Relaxed structures from a DFT study of H2 adsorbed on Si-terminated PtSi(011) (axes b < a < c) precovered with 5.1 H per nm²

They can include metastable forms and reference structures, such as a clean host or a free molecule. Learned potentials proposed many of the starting structures, and made any amorphous part.

A slab (H10Pt48Si48), relaxed in rev-vdW-DF2 with the first 48 atoms held:
106
Lattice="13.2958 0 0 -5.9615 11.8844 0 0 0 25" pbc="T T F"
Si 6.135 1.099 6
Si 12.101 1.52 6
Si 1.321 4.07 6
Si 7.286 4.491 6
Si -3.494 7.041 6
Si 2.472 7.462 6
Si 4.988 10.012 6
Si -2.342 10.433 6
Pt 3.877 0.831 6.859
Pt 8.06 2.352 6.859
Pt -0.938 3.802 6.859
Pt 3.245 5.323 6.859
Pt 7.544 6.773 6.859
Pt -1.569 8.294 6.859
Pt 2.729 9.744 6.859
Pt 6.912 11.265 6.859
Pt 10.164 0.376 7.21
Pt 1.167 1.826 7.21
Pt 5.35 3.347 7.21
Pt 9.648 4.797 7.21
Pt 0.535 6.318 7.21
Pt 4.834 7.768 7.21
Pt -4.279 9.289 7.21
Pt 0.019 10.739 7.21
Si 7.906 0.108 8.069
Si 10.422 2.658 8.069
Si 3.091 3.079 8.069
Si 5.607 5.629 8.069
Si -1.723 6.051 8.069
Si 0.793 8.601 8.069
Si 6.758 9.022 8.069
Si -4.021 11.572 8.069
Si 4.608 0.151 9.099
Si 7.124 2.701 9.099
Si -0.206 3.122 9.099
Si 2.31 5.672 9.099
Si 8.275 6.093 9.099
Si -2.505 8.643 9.099
Si 3.461 9.065 9.099
Si 5.977 11.615 9.099
Pt 0.567 0.984 9.958
Pt 4.866 2.433 9.958
Pt 9.049 3.955 9.958
Pt 0.051 5.405 9.958
Pt 4.234 6.926 9.958
Pt 8.533 8.376 9.958
Pt -0.58 9.897 9.958
Pt 3.719 11.347 9.958
Pt 6.936 0.471 10.262
Pt 11.18 1.955 10.262
Pt 2.122 3.442 10.262
Pt 6.366 4.926 10.262
Pt -2.692 6.413 10.262
Pt 1.551 7.897 10.262
Pt 5.789 9.384 10.262
Pt -3.263 10.868 10.262
Si 2.85 1.295 11.078
Si 8.935 1.642 11.079
Si -1.965 4.267 11.079
Si 4.121 4.613 11.078
Si 6.516 7.238 11.079
Si -0.693 7.584 11.079
Si 1.702 10.209 11.079
Si 7.788 10.556 11.078
Si -0.442 1.19 12.296
Si 5.502 1.625 12.297
Si 8.04 4.161 12.296
Si 0.687 4.596 12.297
Si 3.225 7.132 12.296
Si 9.169 7.567 12.296
Si -1.589 10.104 12.296
Si 4.355 10.538 12.296
Pt 1.535 2.393 13.05
Pt 5.691 3.932 13.05
Pt 10.017 5.364 13.05
Pt -3.938 9.873 13.05
Pt 10.505 0.96 13.051
Pt 0.876 6.903 13.05
Pt 5.203 8.335 13.05
Pt 0.388 11.307 13.051
Pt 3.562 0.399 13.158
Pt 7.814 1.877 13.158
Pt -1.253 3.369 13.158
Pt 2.999 4.848 13.156
Pt 7.229 6.341 13.157
Pt -1.815 7.819 13.157
Pt 2.414 9.312 13.158
Pt 6.666 10.79 13.157
Si 1.291 0.144 14.108
Si 3.791 2.706 14.108
Si 9.774 3.116 14.109
Si -1.024 5.677 14.109
Si 4.958 6.087 14.108
Si 7.458 8.647 14.108
Si 0.144 9.058 14.109
Si 2.644 11.619 14.109
H 1.002 0.288 15.57
H 4.048 2.516 15.571
H 9.485 3.263 15.571
H -0.764 5.486 15.57
H 4.668 6.232 15.57
H 7.718 8.455 15.57
H -0.144 9.204 15.57
H 2.904 11.426 15.57
H 0.949 3.184 16.429
H 1.002 3.191 17.18

A slab (H10Pt48Si48), relaxed in rev-vdW-DF2 with the first 48 atoms held:
106
Lattice="13.2958 0 0 -5.9615 11.8844 0 0 0 25" pbc="T T F"
Si 6.135 1.099 6
Si 12.101 1.52 6
Si 1.321 4.07 6
Si 7.286 4.491 6
Si -3.494 7.041 6
Si 2.472 7.462 6
Si 4.988 10.012 6
Si -2.342 10.433 6
Pt 3.877 0.831 6.859
Pt 8.06 2.352 6.859
Pt -0.938 3.802 6.859
Pt 3.245 5.323 6.859
Pt 7.544 6.773 6.859
Pt -1.569 8.294 6.859
Pt 2.729 9.744 6.859
Pt 6.912 11.265 6.859
Pt 10.164 0.376 7.21
Pt 1.167 1.826 7.21
Pt 5.35 3.347 7.21
Pt 9.648 4.797 7.21
Pt 0.535 6.318 7.21
Pt 4.834 7.768 7.21
Pt -4.279 9.289 7.21
Pt 0.019 10.739 7.21
Si 7.906 0.108 8.069
Si 10.422 2.658 8.069
Si 3.091 3.079 8.069
Si 5.607 5.629 8.069
Si -1.723 6.051 8.069
Si 0.793 8.601 8.069
Si 6.758 9.022 8.069
Si -4.021 11.572 8.069
Si 4.608 0.151 9.099
Si 7.124 2.701 9.099
Si -0.206 3.122 9.099
Si 2.31 5.672 9.099
Si 8.275 6.093 9.099
Si -2.505 8.643 9.099
Si 3.461 9.065 9.099
Si 5.977 11.615 9.099
Pt 0.567 0.984 9.958
Pt 4.866 2.433 9.958
Pt 9.049 3.955 9.958
Pt 0.051 5.405 9.958
Pt 4.234 6.926 9.958
Pt 8.533 8.376 9.958
Pt -0.58 9.897 9.958
Pt 3.719 11.347 9.958
Pt 6.936 0.471 10.262
Pt 11.18 1.954 10.262
Pt 2.122 3.442 10.262
Pt 6.366 4.926 10.262
Pt -2.692 6.413 10.262
Pt 1.551 7.897 10.262
Pt 5.789 9.384 10.262
Pt -3.263 10.868 10.262
Si 2.849 1.296 11.079
Si 8.935 1.642 11.079
Si -1.965 4.267 11.079
Si 4.121 4.613 11.079
Si 6.516 7.238 11.079
Si -0.693 7.584 11.079
Si 1.702 10.209 11.079
Si 7.789 10.556 11.078
Si -0.442 1.19 12.296
Si 5.502 1.625 12.296
Si 8.04 4.161 12.296
Si 0.687 4.596 12.296
Si 3.225 7.132 12.296
Si 9.169 7.567 12.297
Si -1.589 10.103 12.296
Si 4.354 10.538 12.297
Pt 1.536 2.393 13.05
Pt 5.203 8.335 13.049
Pt 0.388 11.306 13.05
Pt 10.505 0.96 13.051
Pt 5.691 3.931 13.051
Pt 10.017 5.364 13.051
Pt 0.876 6.902 13.051
Pt -3.938 9.873 13.051
Pt 3.562 0.398 13.157
Pt 7.813 1.877 13.157
Pt -1.253 3.369 13.158
Pt 2.999 4.848 13.157
Pt 7.229 6.34 13.157
Pt -1.815 7.819 13.158
Pt 2.414 9.312 13.158
Pt 6.666 10.79 13.156
Si 1.292 0.145 14.108
Si 3.791 2.705 14.109
Si 9.773 3.115 14.109
Si -1.024 5.676 14.109
Si 4.959 6.087 14.109
Si 7.457 8.647 14.108
Si 0.144 9.058 14.109
Si 2.642 11.619 14.108
H 1.004 0.294 15.57
H 4.05 2.513 15.57
H 9.485 3.261 15.571
H -0.763 5.484 15.57
H 4.67 6.235 15.57
H 7.714 8.457 15.571
H -0.144 9.205 15.57
H 2.9 11.426 15.57
H 5.663 11.013 16.419
H 5.681 10.952 17.169

A slab (H10Pt48Si48), relaxed in rev-vdW-DF2 with the first 48 atoms held:
106
Lattice="13.2958 0 0 -5.9615 11.8844 0 0 0 25" pbc="T T F"
Si 6.135 1.099 6
Si 12.101 1.52 6
Si 1.321 4.07 6
Si 7.286 4.491 6
Si -3.494 7.041 6
Si 2.472 7.462 6
Si 4.988 10.012 6
Si -2.342 10.433 6
Pt 3.877 0.831 6.859
Pt 8.06 2.352 6.859
Pt -0.938 3.802 6.859
Pt 3.245 5.323 6.859
Pt 7.544 6.773 6.859
Pt -1.569 8.294 6.859
Pt 2.729 9.744 6.859
Pt 6.912 11.265 6.859
Pt 10.164 0.376 7.21
Pt 1.167 1.826 7.21
Pt 5.35 3.347 7.21
Pt 9.648 4.797 7.21
Pt 0.535 6.318 7.21
Pt 4.834 7.768 7.21
Pt -4.279 9.289 7.21
Pt 0.019 10.739 7.21
Si 7.906 0.108 8.069
Si 10.422 2.658 8.069
Si 3.091 3.079 8.069
Si 5.607 5.629 8.069
Si -1.723 6.051 8.069
Si 0.793 8.601 8.069
Si 6.758 9.022 8.069
Si -4.021 11.572 8.069
Si 4.608 0.151 9.099
Si 7.124 2.701 9.099
Si -0.206 3.122 9.099
Si 2.31 5.672 9.099
Si 8.275 6.093 9.099
Si -2.505 8.643 9.099
Si 3.461 9.065 9.099
Si 5.977 11.615 9.099
Pt 0.567 0.984 9.958
Pt 4.866 2.433 9.958
Pt 9.049 3.955 9.958
Pt 0.051 5.405 9.958
Pt 4.234 6.926 9.958
Pt 8.533 8.376 9.958
Pt -0.58 9.897 9.958
Pt 3.719 11.347 9.958
Pt 6.936 0.471 10.261
Pt 11.18 1.954 10.262
Pt 2.122 3.442 10.262
Pt 6.366 4.926 10.262
Pt -2.692 6.413 10.262
Pt 1.552 7.897 10.262
Pt 5.789 9.384 10.262
Pt -3.263 10.868 10.262
Si 2.849 1.296 11.078
Si 8.935 1.642 11.078
Si -1.965 4.267 11.079
Si 4.121 4.613 11.079
Si 6.516 7.238 11.079
Si -0.693 7.584 11.079
Si 1.702 10.209 11.078
Si 7.789 10.556 11.078
Si -0.442 1.19 12.297
Si 5.502 1.625 12.296
Si 8.04 4.161 12.297
Si 0.688 4.595 12.296
Si 3.226 7.132 12.296
Si 9.169 7.566 12.297
Si -1.589 10.102 12.296
Si 4.354 10.538 12.297
Pt 1.536 2.393 13.049
Pt 0.388 11.306 13.049
Pt 10.505 0.959 13.051
Pt 5.691 3.931 13.051
Pt 10.017 5.364 13.051
Pt 0.876 6.902 13.051
Pt 5.203 8.335 13.05
Pt -3.938 9.873 13.05
Pt 3.563 0.398 13.157
Pt 7.814 1.877 13.157
Pt -1.253 3.369 13.158
Pt 3 4.848 13.157
Pt 7.229 6.341 13.158
Pt -1.815 7.819 13.157
Pt 2.414 9.311 13.157
Pt 6.667 10.79 13.157
Si 1.293 0.145 14.108
Si 3.791 2.705 14.108
Si 9.774 3.115 14.109
Si -1.024 5.676 14.109
Si 4.959 6.087 14.109
Si 7.457 8.648 14.11
Si 0.144 9.058 14.108
Si 2.641 11.618 14.108
H 1.009 0.294 15.57
H 4.05 2.512 15.57
H 9.485 3.261 15.571
H -0.763 5.483 15.571
H 4.67 6.234 15.571
H 7.716 8.457 15.572
H -0.144 9.205 15.57
H 2.897 11.425 15.57
H 5.626 11.593 16.405
H 5.635 11.546 17.156

A slab (H10Pt48Si48), relaxed in rev-vdW-DF2 with the first 48 atoms held:
106
Lattice="13.2958 0 0 -5.9615 11.8844 0 0 0 25" pbc="T T F"
Si 6.135 1.099 6
Si 12.101 1.52 6
Si 1.321 4.07 6
Si 7.286 4.491 6
Si -3.494 7.041 6
Si 2.472 7.462 6
Si 4.988 10.012 6
Si -2.342 10.433 6
Pt 3.877 0.831 6.859
Pt 8.06 2.352 6.859
Pt -0.938 3.802 6.859
Pt 3.245 5.323 6.859
Pt 7.544 6.773 6.859
Pt -1.569 8.294 6.859
Pt 2.729 9.744 6.859
Pt 6.912 11.265 6.859
Pt 10.164 0.376 7.21
Pt 1.167 1.826 7.21
Pt 5.35 3.347 7.21
Pt 9.648 4.797 7.21
Pt 0.535 6.318 7.21
Pt 4.834 7.768 7.21
Pt -4.279 9.289 7.21
Pt 0.019 10.739 7.21
Si 7.906 0.108 8.069
Si 10.422 2.658 8.069
Si 3.091 3.079 8.069
Si 5.607 5.629 8.069
Si -1.723 6.051 8.069
Si 0.793 8.601 8.069
Si 6.758 9.022 8.069
Si -4.021 11.572 8.069
Si 4.608 0.151 9.099
Si 7.124 2.701 9.099
Si -0.206 3.122 9.099
Si 2.31 5.672 9.099
Si 8.275 6.093 9.099
Si -2.505 8.643 9.099
Si 3.461 9.065 9.099
Si 5.977 11.615 9.099
Pt 0.567 0.984 9.958
Pt 4.866 2.433 9.958
Pt 9.049 3.955 9.958
Pt 0.051 5.405 9.958
Pt 4.234 6.926 9.958
Pt 8.533 8.376 9.958
Pt -0.58 9.897 9.958
Pt 3.719 11.347 9.958
Pt 6.936 0.471 10.262
Pt 11.18 1.954 10.262
Pt 2.122 3.442 10.262
Pt 6.366 4.925 10.262
Pt -2.692 6.413 10.262
Pt 1.551 7.897 10.262
Pt 5.789 9.384 10.262
Pt -3.263 10.868 10.262
Si 2.849 1.295 11.079
Si 8.935 1.642 11.079
Si -1.965 4.267 11.079
Si 4.122 4.613 11.078
Si 6.516 7.238 11.078
Si -0.693 7.584 11.078
Si 1.702 10.209 11.079
Si 7.788 10.556 11.079
Si -0.442 1.19 12.296
Si 5.502 1.624 12.297
Si 8.039 4.16 12.296
Si 0.687 4.595 12.296
Si 3.225 7.132 12.297
Si 9.169 7.567 12.296
Si -1.589 10.103 12.297
Si 4.355 10.538 12.296
Pt 1.535 2.393 13.05
Pt 10.016 5.364 13.049
Pt 5.203 8.335 13.05
Pt 10.505 0.96 13.05
Pt 5.69 3.931 13.051
Pt 0.876 6.902 13.051
Pt -3.938 9.873 13.05
Pt 0.388 11.306 13.051
Pt 3.562 0.398 13.157
Pt 7.813 1.877 13.158
Pt -1.253 3.369 13.157
Pt 2.999 4.848 13.157
Pt 7.229 6.34 13.157
Pt -1.815 7.819 13.157
Pt 2.414 9.311 13.158
Pt 6.666 10.79 13.157
Si 1.291 0.145 14.109
Si 3.79 2.705 14.109
Si 9.773 3.116 14.109
Si -1.026 5.676 14.108
Si 4.959 6.087 14.109
Si 7.458 8.647 14.108
Si 0.144 9.057 14.109
Si 2.643 11.618 14.109
H 1.003 0.292 15.57
H 4.047 2.515 15.571
H 9.484 3.263 15.57
H -0.768 5.484 15.57
H 4.673 6.236 15.57
H 7.718 8.455 15.57
H -0.144 9.204 15.571
H 2.904 11.426 15.57
H 1.987 5.136 16.454
H 1.995 5.087 17.204

A slab (H10Pt48Si48), relaxed in rev-vdW-DF2 with the first 48 atoms held:
106
Lattice="13.2958 0 0 -5.9615 11.8844 0 0 0 25" pbc="T T F"
Si 6.135 1.099 6
Si 12.101 1.52 6
Si 1.321 4.07 6
Si 7.286 4.491 6
Si -3.494 7.041 6
Si 2.472 7.462 6
Si 4.988 10.012 6
Si -2.342 10.433 6
Pt 3.877 0.831 6.859
Pt 8.06 2.352 6.859
Pt -0.938 3.802 6.859
Pt 3.245 5.323 6.859
Pt 7.544 6.773 6.859
Pt -1.569 8.294 6.859
Pt 2.729 9.744 6.859
Pt 6.912 11.265 6.859
Pt 10.164 0.376 7.21
Pt 1.167 1.826 7.21
Pt 5.35 3.347 7.21
Pt 9.648 4.797 7.21
Pt 0.535 6.318 7.21
Pt 4.834 7.768 7.21
Pt -4.279 9.289 7.21
Pt 0.019 10.739 7.21
Si 7.906 0.108 8.069
Si 10.422 2.658 8.069
Si 3.091 3.079 8.069
Si 5.607 5.629 8.069
Si -1.723 6.051 8.069
Si 0.793 8.601 8.069
Si 6.758 9.022 8.069
Si -4.021 11.572 8.069
Si 4.608 0.151 9.099
Si 7.124 2.701 9.099
Si -0.206 3.122 9.099
Si 2.31 5.672 9.099
Si 8.275 6.093 9.099
Si -2.505 8.643 9.099
Si 3.461 9.065 9.099
Si 5.977 11.615 9.099
Pt 0.567 0.984 9.958
Pt 4.866 2.433 9.958
Pt 9.049 3.955 9.958
Pt 0.051 5.405 9.958
Pt 4.234 6.926 9.958
Pt 8.533 8.376 9.958
Pt -0.58 9.897 9.958
Pt 3.719 11.347 9.958
Pt 6.936 0.471 10.262
Pt 11.18 1.954 10.262
Pt 2.122 3.442 10.262
Pt 6.366 4.926 10.262
Pt -2.692 6.413 10.262
Pt 1.551 7.897 10.262
Pt 5.789 9.384 10.262
Pt -3.263 10.868 10.262
Si 2.849 1.295 11.078
Si 8.936 1.642 11.079
Si -1.965 4.267 11.079
Si 4.12 4.614 11.078
Si 6.516 7.238 11.078
Si -0.693 7.584 11.079
Si 1.702 10.209 11.079
Si 7.788 10.555 11.079
Si -0.441 1.189 12.296
Si 5.502 1.624 12.296
Si 8.041 4.16 12.297
Si 0.688 4.596 12.296
Si 3.226 7.132 12.297
Si 9.17 7.566 12.296
Si -1.588 10.103 12.296
Si 4.355 10.538 12.296
Pt 10.506 0.96 13.05
Pt 1.536 2.393 13.05
Pt 5.691 3.93 13.049
Pt 5.203 8.335 13.05
Pt 10.018 5.364 13.051
Pt 0.877 6.902 13.051
Pt -3.937 9.873 13.05
Pt 0.389 11.306 13.051
Pt 3.562 0.398 13.157
Pt 7.814 1.876 13.158
Pt -1.252 3.369 13.157
Pt 3 4.848 13.158
Pt 7.229 6.34 13.156
Pt -1.815 7.819 13.158
Pt 2.415 9.312 13.158
Pt 6.667 10.79 13.158
Si 1.292 0.145 14.109
Si 3.79 2.704 14.108
Si 9.775 3.115 14.109
Si -1.023 5.676 14.109
Si 4.959 6.087 14.108
Si 7.458 8.647 14.108
Si 0.145 9.058 14.109
Si 2.644 11.619 14.11
H 1.004 0.291 15.57
H 4.05 2.51 15.57
H 9.487 3.262 15.57
H -0.763 5.483 15.571
H 4.675 6.231 15.571
H 7.718 8.453 15.57
H -0.144 9.204 15.571
H 2.904 11.427 15.571
H 6.683 3.764 16.393
H 6.678 3.806 17.144
